Simulation summary

| formula | symmetry | measured | functional | energy of formation [eV per atom] |
|---|---|---|---|---|
| Na4WO5 | P-1 | - | r2SCAN+rVV10 | -2.23 |
| barium hafnium arsenide (Ba4HfAs4) | P4_2/nmc | - | r2SCAN+rVV10 | -1.35 |
| rhombohedral B13C2 | - | - | r²SCAN | -0.09 |
| lanthanum zinc telluride (La4ZnTe3) | Cmmm | - | rev-vdW-DF2 | -1.25 |
| zirconium titanium carbide (ZrTiC) | Imma | - | r²SCAN | -0.71 |
| strontium copper silicide (SrCu4Si) | P-6m2 | - | r²SCAN | -0.13 |
| Bi2Ca2O2Se3 | C2/m | - | rev-vdW-DF2 | -1.58 |
| barium tin oxide (Ba2Sn3O8) | P2_1/m | - | r2SCAN0 | -2.12 |
| bismuth manganese palladium oxide (Bi2MnPdO6) | C2/c | - | r2SCAN+U | -1.29 |
| barium magnesium vanadium oxide (BaMg2V2O8) | I4_1/acd | - | r2SCAN+U | -2.90 |
| zirconium aluminum carbide (Zr6AlC4) | Cmcm | - | r²SCAN | -0.86 |
| delta-AuSn | P63/mmc | formation enthalpy -30.45 kJ/mol (Δ, 273 K) | rev-vdW-DF2 | -0.18 |
| magnesium zinc phosphide (Mg2ZnP2) | P3m1 | - | r2SCAN+rVV10 | -0.63 |
| CaGeSe2 | R-3m | - | r2SCAN+rVV10 | -1.18 |
| Pt2Mo-type MoNi2 | - | - | r²SCAN | -0.04 |
| intermetallic BaRhSn4 | Cmcm | - | r²SCAN | -0.51 |
| As5Sc6Te | C2/m | - | r²SCAN | -1.57 |
| terbium cobalt germanide (Tb3Co2Ge4) | C2/m | - | r²SCAN | -0.74 |
| tantalum molybdenum oxide (TaMo2O6) | P4_2/mnm | - | HSE06 | -2.23 |
| scandium nickel germanide (ScNiGe) | Pnma | - | r2SCAN+rVV10 | -0.87 |
| calcium ruthenium silicide (CaRu2Si2) | I4/mmm | - | r²SCAN | -0.79 |
| hafnium titanium carbide (HfTi2C3) | Immm | - | r²SCAN | -0.97 |
| chromium vanadium telluride (CrV2Te4) | Cm | - | r²SCAN | -0.56 |
| Pt8Ga | I4/mmm | - | r²SCAN | -0.20 |